compound & space group & case & theory & remark & result \\
\hline
YNaGeO4 & Pnma, No. 62 & mobile electrons & HSE06+SOC & - & Seebeck coefficient α for a doping density of 1e+18/cm³ at room temperature -390 μV K⁻¹; Seebeck coefficient α for a doping density of 1e+19/cm³ at room temperature -201 μV K⁻¹; Seebeck coefficient α for a doping density of 1e+20/cm³ at room temperature -62 μV K⁻¹ \\
AgBaAs & P6_3/mmc, No. 194 & mobile electrons & HSE06+SOC & - & Seebeck coefficient α for a doping density of 1e+18/cm³ at room temperature -373 μV K⁻¹; Seebeck coefficient α for a doping density of 1e+19/cm³ at room temperature -244 μV K⁻¹; Seebeck coefficient α for a doping density of 1e+20/cm³ at room temperature -145 μV K⁻¹; Seebeck coefficient α for a doping density of 1e+21/cm³ at room temperature -58 μV K⁻¹ \\
BiInTe & Pnma & holes & r2SCAN+SOC & The undoped crystal's own electrons and holes change the coefficient by 10 μV/K or more up to 10¹⁹ per cm³ at 600 K and up to 10²⁰ at 900 K, and the second set's often at heavier doping and lower temperature too. Those values, of which some even have their sign reversed, hang on the gap, and on giving electrons and holes the same relaxation time. r2SCAN usually makes a gap too narrow. HSE06 gives these bands a gap of 0.37 eV & Seebeck coefficient α for a doping density of 1e+18/cm³ at room temperature 463 μV K⁻¹; Seebeck coefficient α for a doping density of 1e+19/cm³ at room temperature 277 μV K⁻¹; Seebeck coefficient α for a doping density of 1e+20/cm³ at room temperature 119 μV K⁻¹; Seebeck coefficient α for a doping density of 1e+21/cm³ at room temperature 27 μV K⁻¹ \\
NbSnScO6 & P4_2nm, No. 102 & mobile electrons & r2SCAN+SOC & - & Seebeck coefficient α for a doping density of 1e+18/cm³ at room temperature -530 μV K⁻¹; Seebeck coefficient α for a doping density of 1e+19/cm³ at room temperature -333 μV K⁻¹; Seebeck coefficient α for a doping density of 1e+20/cm³ at room temperature -154 μV K⁻¹; Seebeck coefficient α for a doping density of 1e+21/cm³ at room temperature -46 μV K⁻¹ \\
InScSe3 & Cmc2_1, No. 36 & mobile electrons & r2SCAN+SOC & The undoped crystal's own electrons and holes change the coefficient by 10 μV/K or more up to 10¹⁸ per cm³ at 900 K, and the second set's often at heavier doping and lower temperature too. Those values hang on the gap, and on giving electrons and holes the same relaxation time. r2SCAN usually makes a gap too narrow. HSE06 gives these bands a gap of 1.29 eV & Seebeck coefficient α for a doping density of 1e+18/cm³ at room temperature -550 μV K⁻¹; Seebeck coefficient α for a doping density of 1e+19/cm³ at room temperature -352 μV K⁻¹; Seebeck coefficient α for a doping density of 1e+20/cm³ at room temperature -158 μV K⁻¹; Seebeck coefficient α for a doping density of 1e+21/cm³ at room temperature -25 μV K⁻¹ \\
V2Pd3S8 & P-3m1, No. 164 & mobile electrons & r2SCAN+SOC & The undoped crystal's own electrons and holes change the coefficient by 10 μV/K or more up to 10¹⁸ per cm³ at 900 K, and the second set's often at heavier doping and lower temperature too. Those values hang on the gap, and on giving electrons and holes the same relaxation time. r2SCAN usually makes a gap too narrow. HSE06 gives these bands a gap of 1.71 eV & Seebeck coefficient α for a doping density of 1e+18/cm³ at room temperature -556 μV K⁻¹; Seebeck coefficient α for a doping density of 1e+19/cm³ at room temperature -360 μV K⁻¹; Seebeck coefficient α for a doping density of 1e+20/cm³ at room temperature -176 μV K⁻¹; Seebeck coefficient α for a doping density of 1e+21/cm³ at room temperature -44 μV K⁻¹ \\
Sr2GeS4 & P2_1/m, No. 11 & mobile electrons & r2SCAN+SOC & - & Seebeck coefficient α for a doping density of 1e+18/cm³ at room temperature -534 μV K⁻¹; Seebeck coefficient α for a doping density of 1e+19/cm³ at room temperature -340 μV K⁻¹; Seebeck coefficient α for a doping density of 1e+20/cm³ at room temperature -168 μV K⁻¹; Seebeck coefficient α for a doping density of 1e+21/cm³ at room temperature -46 μV K⁻¹ \\
Te2SO7 & Pmn2_1, No. 31 & hole carriers & HSE06+SOC & - & Seebeck coefficient α for a doping density of 1e+18/cm³ at room temperature 597 μV K⁻¹; Seebeck coefficient α for a doping density of 1e+19/cm³ at room temperature 400 μV K⁻¹; Seebeck coefficient α for a doping density of 1e+20/cm³ at room temperature 216 μV K⁻¹; Seebeck coefficient α for a doping density of 1e+21/cm³ at room temperature 79 μV K⁻¹ \\
SnSrSiO5 & C2/c, No. 15 & mobile electrons & r2SCAN+SOC & - & Seebeck coefficient α for a doping density of 1e+18/cm³ at room temperature -387 μV K⁻¹; Seebeck coefficient α for a doping density of 1e+19/cm³ at room temperature -198 μV K⁻¹; Seebeck coefficient α for a doping density of 1e+20/cm³ at room temperature -61 μV K⁻¹ \\
AlInO3 & R-3, No. 148 & mobile electrons & r2SCAN+SOC & - & Seebeck coefficient α for a doping density of 1e+18/cm³ at room temperature -342 μV K⁻¹; Seebeck coefficient α for a doping density of 1e+19/cm³ at room temperature -159 μV K⁻¹; Seebeck coefficient α for a doping density of 1e+20/cm³ at room temperature -44 μV K⁻¹ \\
TaInMg2O6 & R3, No. 146 & hole carriers & r2SCAN+SOC & - & Seebeck coefficient α for a doping density of 1e+18/cm³ at room temperature 724 μV K⁻¹; Seebeck coefficient α for a doping density of 1e+19/cm³ at room temperature 526 μV K⁻¹; Seebeck coefficient α for a doping density of 1e+20/cm³ at room temperature 333 μV K⁻¹; Seebeck coefficient α for a doping density of 1e+21/cm³ at room temperature 167 μV K⁻¹ \\
Sn2Bi2Te5 & P-3m1, No. 164 & mobile electrons & r2SCAN+SOC & The undoped crystal's own electrons and holes change the coefficient by 10 μV/K or more up to 10¹⁹ per cm³ at 300 K, up to 10²⁰ at 600 K and up to 10²⁰ at 900 K, and the second set's often at heavier doping and lower temperature too. Those values, of which some even have their sign reversed, hang on the overlap, and on giving electrons and holes the same relaxation time. r2SCAN can close a real gap. HSE06 gives these bands no gap & Seebeck coefficient α for a doping density of 1e+18/cm³ at room temperature 127 μV K⁻¹; Seebeck coefficient α for a doping density of 1e+19/cm³ at room temperature 80 μV K⁻¹; Seebeck coefficient α for a doping density of 1e+20/cm³ at room temperature -47 μV K⁻¹ \\